When Y2Sc2Cu4O4Te3Se in I4mm is calculated with SCAN (remark: doubtful: it includes the strain energy of another functional's geometry), the formation energy referenced to the P4mm phases of YScCu2O2Se2 and YScCu2O2Te2 is 9.470 meV atom⁻¹. We ran SCAN on Y2Sc2Cu4O4TeSe3 in I4mm (remark: doubtful: it includes the strain energy of another functional's geometry) and found that its formation energy referenced to the P4mm phases of YScCu2O2Se2 and YScCu2O2Te2 is -0.634 meV atom⁻¹.